[ωB97M-V with measured sublimation enthalpies] reaction 1/2 [Cu(Me-amd)]2(g) + 1/8 O2(g) → Cu(s) + 3/4 HMe-amd(g) + 1/4 CH3NC(CH3)NCO(g), HMe-amd: N,N'-dimethylacetamidine, Me-amd: N,N'-dimethylacetamidinate (remark: this method missed its lab check): reaction enthalpy ΔH at T = 298 K = -0.80 eV
[ωB97M-V with measured sublimation enthalpies] reaction WOF4(g) + 3/2 N2H4(g) → W(s) + 3/2 N2(g) + H2O(g) + 4 HF(g) (remark: this method missed its lab check): reaction enthalpy ΔH at T = 298 K = 0.07 eV
[ωB97M-V with measured sublimation enthalpies] reaction Ni(iPr-dad)2(g) + 1/2 CH3OH(g) + 12 O2(g) → Ni(s) + 12 CO2(g) + 4 HCN(g) + 1/2 CO(g) + 15 H2(g), iPr-dad: 1,4-diisopropyl-1,4-diazabutadiene (remark: this method missed its lab check): reaction enthalpy ΔH at T = 298 K = -41.40 eV
[ωB97M(2) with measured sublimation enthalpies] the reaction Ir(hfac)(CO)2(g) + 5/2 H2(g) + 5 O2(g) → Ir(s) + 7 CO2(g) + 6 HF(g), hfac: hexafluoroacetylacetonate (remark: the same calculation in ωB97M-V missed its lab check): reaction enthalpy ΔH at T = 298 K = -24.96 eV